First-principles data

crystal	symmetry	system	expt.	theory	remark	result
monoclinic SnGe2	Cm	-	-	PBEsol	-	volume 27 Å³ per atom
tetragonal Mo5B2Si	I4/mcm	point defect Cr_Mo (4-fold site), x_Cr = 10%	-	PBEsol	-	lattice constant a 5.942 Å; lattice constant c 10.99 Å; mean distance from the doped site to its 4 nearest neighbours 2.323 Å; change in volume per atom -2.152 %
trigonal Mg3S2Se	P-3m1	point defect P_Se, 1/4 substitution	-	r2SCAN	doubtful: the moment doesn't fit the electron count, so bands are partly filled on this k-mesh	net spin moment of the cell 0.778 μB; largest spin moment on one atom 0.236 μB
trigonal TiSSe	P3m1	-	-	r2SCAN	-	density of states within about 0.4 eV of the Fermi level 0.209 states/eV per atom
tetragonal LuLaN2	P4/mmm	(1 1 0)-oriented surface, 12.4 Å thick layer	-	LDA	-	mean distance to the nearest neighbour 2.361 Å; distance between the film's outermost nuclei 10.22 Å; shortest distance between two atoms 2.203 Å
tetragonal ZrOSe	P4/nmm	(1 0 0)-oriented surface, 3.6 Å thick layer	-	PET-OMat-S (machine-learned potential)	-	surface energy 0.3 J/m²
rhombohedral VLiO2	R-3m	(11-20)-oriented surface, 4.1 Å thick layer	-	PBEsol	-	density of states within about 0.2 eV of the Fermi level 0.225 states/eV per atom
CoFe	Cmmm	(010) surface, 8.0 Å film	-	LDA	-	density of states within about 0.2 eV of the Fermi level 0.907 states/eV per atom; spin polarisation near the Fermi level -70.20 %; largest spin moment on one atom 2.898 μB
trigonal InAg3	P-3m1	(10-10)-oriented surface, 5.2 Å thick layer	-	LDA	-	work function 4.6 eV
tetragonal MgNa4Te2Br2	I4/mmm	-	-	LDA	doubtful	mean electronic relative permittivity 5.022
GaIn2P2As	Cm	-	-	r2SCAN	-	calculated band gap 0.8 eV
CdZnTe2	R3m	neutral Te interstitial, 28-atom cell, from the pure elements	-	MACE-MPA-0+D3(BJ) (machine-learned potential)	-	formation energy 1.7 eV
orthorhombic Cu2Ni	Immm	-	-	PBEsol	-	formation energy 0.0 eV per atom
AlB2N3	Imm2	(100) surface, 8.2 Å film	-	PET-OMAD-S+D3(BJ) (machine-learned potential)	-	surface energy 2.3 J/m²
rhombohedral indium gallium zinc oxide (InGaZnO4)	R3m	(11-20)-oriented surface, 6.6 Å thick layer	-	PBEsol	-	ionization energy 6.4 eV
orthorhombic WNb2TaO8	Cmm2	point defect Sb_Nb (site 2 of 2), x_Sb = 25%	-	PBEsol	-	density of states within about 0.4 eV of the Fermi level 0.352 states/eV per atom
rhombohedral GaInSbP	R3m	-	-	SevenNet-l3i5 (machine-learned potential)	-	bulk modulus 44 GPa
Al8As7Sb	C2	-	-	GFN1-xTB (tight binding)	-	bulk modulus 68 GPa
Sn3H	-	sheet, with F for the outermost H	-	PBEsol	doubtful: the k-points may have missed a band edge, or a crossing of bands	ionization energy 6.9 eV
Sn2HfTeS4Se	-	2D slab	-	PBEsol	doubtful	work function 5.4 eV
Pd2GeSi	P21/m	(010) surface, 5.2 Å film	-	PBEsol	-	mean distance to the nearest neighbour 2.401 Å; distance between the film's outermost nuclei 3.397 Å; shortest distance between two atoms 2.365 Å
CaNiH3	Pm-3m	Sr substituting for Ca, 1 in 8	-	PBE	doubtful	density of states within about 0.4 eV of the Fermi level 0.198 states/eV per atom
orthorhombic TiZr2HfN2	Amm2	point defect O_N (next to 2 Hf, 2 Ti and 2 Zr), 1/8 substitution	-	PBEsol	-	density of states within about 0.4 eV of the Fermi level 0.510 states/eV per atom
hexagonal zirconium(III) nitride (ZrN)	P63/mmc	-	ZrN (fcc metal lattice, Fm-3m): formation enthalpy = -365.3 kJ/mol (298 K)	PBEsol	-	formation energy -1.6 eV per atom